Computed values

| compound | space group | case | theory | result |
|---|---|---|---|---|
| Cs2OsO4Br2 | R3m | - | r²SCAN+rVV10 | formation energy -1.43 eV/atom |
| CeRh3B | Pm-3m | (100) surface | r2SCAN | surface energy 1.91 J/m2 |
| BaLu2ZnO5 | I4/mcm | - | DD-r²SCANH with spin-orbit coupling | calculated band gap 5.97 eV |
| LiMnPtSn | F-43m | - | r2SCAN | volume 15.9 Å³/atom |